SrCaSiGeN₂ (Pm); PBEsol; volume per atom 16.3 Å³ per atom